| crystal | symmetry | functional | result |
|---|---|---|---|
| ThNiPH | P4/nmm, tetragonal | r²SCAN | reflectance (λ = 450 nm) 43 %; reflectance (λ = 550 nm) 53 %; reflectance (λ = 633 nm) 60 %; reflectance (λ = 650 nm) 60 % |
| Ca5MnS6 | C2/m, monoclinic | r²SCAN | nearest-neighbour bond length d(Mn–S) 2.71 angstrom; nearest-neighbour bond length d(Ca–S) 2.80 angstrom |
| MnVO3-II | - | r2SCAN+U | b-axis hole effective mass 3.1 m0; hole mass along the a-axis 4.2 m0; effective hole mass along the crystallographic c axis 10 m0 |
| Sr6ZnBi2 | P-62m, hexagonal | r2SCAN+rVV10 | mean atomic volume 38.1 A^3/atom |
| Ti2TaNb | F-43m | r²SCAN | d ln M/d ln V 1.75; bulk modulus of elasticity 142 GPa |
| EuC6 | P6_3/mmc, hexagonal | r²SCAN | bulk resistivity times mean free path along the axis where the product is largest 105 ×10⁻¹⁶ Ω m² |
| La(BF4)3 | P63/m | r²SCAN | mean La Bader volume 17.2 Å³; mean B Bader volume 1.0 Å³; mean F Bader volume 14.9 Å³ |
| Ti2Ni4GaAl | P-3m1, trigonal | r²SCAN | ħω_p (intraband, unscreened) 4.03 eV; smallest principal Drude plasma energy ħω_p 3.33 eV; lowest plasmon frequency 15.39 eV; solar absorptance αs (opaque) 46 %; visible light transmission (VLT) through a 10 nm film 16 %; spectral width of the hyperbolic regime 0.00 eV |